{"formula": "SrCa2N2", "sg": "P-3m1", "xc": "r2SCAN+SOC", "heat of formation [eV/atom]": -0.8}
{"formula": "Co3CuAl2", "sg": "P4mm", "case": "+3% (001) biaxial strain", "xc": "PBEsol", "remark": "without LO-TO splitting", "highest optical phonon frequency at Γ [cm-1]": 341}
{"formula": "SnS2", "sg": "Pbcn", "xc": "PBEsol", "V/N [Å^3/atom]": 22}
{"formula": "awaruite (Ni3Fe)", "case": "uniaxial strain ε = -3% along [110]", "xc": "PBEsol+DMFT", "maximum dynamically screened moment of a d shell in the paramagnetic state [μB]": 2.529, "maximum instantaneous local moment of a d shell [μB]": 2.747}
{"formula": "KYSe2", "sg": "R-3m", "xc": "HISS", "computed smallest valence-to-conduction band gap at the same k-point [eV]": 4.157}
{"formula": "Au2ZnSnS4", "sg": "I-42m", "xc": "r²SCAN", "V/N [Å^3/atom]": 23}
{"formula": "Ga2AlBSb4", "sg": "P3m1", "case": "+1% (0001) biaxial strain", "xc": "r²SCAN", "electronic density of states near the Fermi level (within about 0.2 eV) [states/eV per atom]": 0.035, "ΔE vs. the undeformed cell [meV atom⁻¹]": 2.180, "⟨σ∥⟩ (tension positive) [GPa]": 1.311}
{"formula": "LuNi2Si2", "sg": "I4/mmm", "case": "uniaxial strain ε = +2% along [100]", "xc": "PET-OMat-S (machine-learned potential)", "remark": "without LO-TO splitting", "highest optical phonon frequency at Γ [cm-1]": 434}